Simulation summary

a-SiO2 (4.1 OH/nm²), reaction O-H* + Ru(EtCp)2 → O-Ru(EtCp)* + EtCpH (Ru(EtCp)2 = bis(ethylcyclopentadienyl)ruthenium) at a full inhibitor layer of dichlorodimethylsilane (bound by SiMe2Cl2 + H* → SiC2H6Cl* + HCl; 2.8 per nm²), less one molecule per cell,, 1.45 nm² cell, gas at 10 Pa | transition-state theory on r2SCAN+rVV10 (remark: not checked against measurements; one patch of a glass that a learned potential made; the slab has a lower form; with estimated vibrations) | log10 of the desorption rate constant of the gaseous product in s⁻¹ at 250 °C: 10.3 | log10 of the reaction probability per impingement at T = 250 °C: -24.4
clean W(110) surface, reaction BuCCH → C6H9* + H* (by C-H scission; BuCCH = 1-hexyne), 1.13 nm² cell | r2SCAN+rVV10 (remark: not checked against measurements) | ΔEr for forming the adsorbed products from the non-interacting reactants: -5.21 eV